Calculated properties

* C3H4CuN3S in P2_1/c: r²SCAN+rVV10 electron m* (∥ b) 1.9 mₑ, effective mass of conduction electrons along a direction inclined 8° to the reciprocal lattice vector a* 2.6 mₑ, electron m* at 8° relative to the c axis 2.9 mₑ
* BiRbS3Sn in P2_1/m: r²SCAN+rVV10 electron m* (∥ b) 0.22 mₑ, electron m* at 7° relative to the c axis 0.45 mₑ, effective mass of conduction electrons along a direction inclined 7° to the reciprocal lattice vector a* 2.0 mₑ
* MgRb6S4 in P6_3mc: r²SCAN+rVV10 electron mass m* in the basal (ab) plane 0.46 mₑ, electron effective mass along c 0.49 mₑ
* GePdS2Te in C2/m: r²SCAN+rVV10 electron m* (∥ b) 0.35 mₑ, electron m* at 7° relative to the c axis 0.46 mₑ, effective mass of conduction electrons along a direction inclined 7° to the reciprocal lattice vector a* 1.5 mₑ
* C18H32N8O2 in P-1: r²SCAN+rVV10 electron mass parallel to the a-axis 11 mₑ
* CsCdHfF7 in Cmcm: r2SCAN electron mass parallel to the a-axis 0.58 mₑ, electron effective mass along c 0.59 mₑ, electron m* (∥ b) 0.61 mₑ
* Er3Na4PrS8 in R-3m: r2SCAN electron mass m* in the basal (ab) plane 0.54 mₑ, electron effective mass along c 0.83 mₑ
* C14H15NO4 in C2/c: r²SCAN+rVV10 electron m* (∥ b) 2.2 mₑ, electron m* at 2° relative to the c axis 2.8 mₑ, effective mass of conduction electrons along a direction inclined 2° to the reciprocal lattice vector a* 41 mₑ
* K4O4Si in P2_1/c: r2SCAN electron m* at 3° relative to [10−1] 0.52 mₑ, conduction-band effective mass normal to that direction 0.50 mₑ
* Cu2FeS4Si in I-42m: r2SCAN electron mass m* in the basal (ab) plane 5.6 mₑ, electron effective mass along c 2.7 mₑ
* F10Pb4Sn in R-3m: r2SCAN electron mass m* in the basal (ab) plane 0.75 mₑ, electron effective mass along c 0.77 mₑ
* Cs2MnNp2Se6 in C2/m: r²SCAN+rVV10 electron mass parallel to the a-axis 19 mₑ, electron m* (∥ b) 26 mₑ
* Cl6MnV in P1: r²SCAN+U+rVV10 electron m* at 13° relative to [01−1] 3.0 mₑ, electron m* at 7° relative to [101] 9.0 mₑ
* As2GaK2Rb in Ibam: r²SCAN+rVV10 electron mass parallel to the a-axis 0.14 mₑ, electron effective mass along c 0.17 mₑ, electron m* (∥ b) 0.18 mₑ
* AcNaO2 in I4_1/amd: r2SCAN electron mass m* in the basal (ab) plane 0.44 mₑ, electron effective mass along c 0.32 mₑ
* Na2Bi(AsO4)(CO3) in P21/m: r2SCAN electron mass parallel to the a-axis 0.43 mₑ, electron m* (∥ b) 1.6 mₑ